A (1 0 0)-oriented surface of FeRh2Ge (I4/mmm) (5.9 Å thick film) was studied in MACE-MPA-0 (machine-learned potential), where its surface energy per unit area equals 1.68 J/m2.

Within r²SCAN, a (0 0 1)-oriented surface of Pt2Ni (I4_1/amd) (22.8 Å thick film) is found to have a surface energy per unit area of 2.40 J/m2.

Within PET-OMAD-S (machine-learned potential), a (1 0 0)-oriented surface of Ag3Cu (P4/nmm) (8.5 Å thick film) is found to have a surface energy per unit area of 1.31 J/m2.

A (1 0 0)-oriented surface of MgGaAs (C2) (14.8 Å thick film) was studied in HSE12s (remark: doubtful: it includes the strain energy of another functional's geometry), where its surface energy per unit area equals 0.50 J/m2.

Within PET-MAD-S 1.6 (machine-learned potential), the (100) surface of Sr2Pd (I4/mcm) (14.9 Å film) is found to have a surface energy per unit area of 0.40 J/m2.

Within GGA-PBEsol, a (0 0 1)-oriented surface of layered perovskite Sr2RuO4 (I4/mmm) (6.3 Å thick film) is found to have a surface energy per unit area of 0.75 J/m2.

Within r²SCAN, a (1 1 0)-oriented surface of Ta3Ni2 (I4/mmm) (4.5 Å thick film) is found to have a surface energy per unit area of 2.50 J/m2.

The (100) surface of TaRhNiCu (I-4m2) (7.6 Å film) was studied in SevenNet-l3i5 (machine-learned potential), where its surface energy per unit area equals 1.78 J/m2.

Within SG4, a (1 1 0)-oriented surface of WRu3CoSi5 (P4mm) (4.1 Å thick film) (remark: doubtful: it includes the strain energy of another functional's geometry) is found to have a surface energy per unit area of 1.89 J/m2.

Within GGA-PBEsol, a (0 0 1)-oriented surface of Sc6AlN7 (C2/m) (13.8 Å thick film) is found to have a surface energy per unit area of 1.99 J/m2.

A (11-20)-oriented surface of TiNb3C2P2 (P3m1) (8.1 Å thick film) was studied in vdW-DF-cx (remark: doubtful: it includes the strain energy of another functional's geometry), where its surface energy per unit area equals 2.99 J/m2.

A (11-20)-oriented surface of Fe2Co3Pd3 (P3m1) (5.3 Å thick film) was studied in SevenNet-0 (machine-learned potential), where its surface energy per unit area equals 1.58 J/m2.

A (1 0 1)-oriented surface of V3B2 (P4/mbm) (5.3 Å thick film) was studied in HSE06 (remark: doubtful: it includes the strain energy of another functional's geometry), where its surface energy per unit area equals 4.25 J/m2.

The (100) surface of BaPtGe3 (I4mm) (9.1 Å film) was studied in PET-OMAD-S (machine-learned potential), where its surface energy per unit area equals 0.78 J/m2.

A (11-20)-oriented surface of Hf4GaGeC2 (P-6m2) (6.5 Å thick film) was studied in HISS (remark: doubtful: it includes the strain energy of another functional's geometry), where its surface energy per unit area equals 2.44 J/m2.

A (11-20)-oriented surface of Mn4AuC2As (P-6m2) (7.4 Å thick film) was studied in GGA-PBEsol, where its surface energy per unit area equals 2.04 J/m2.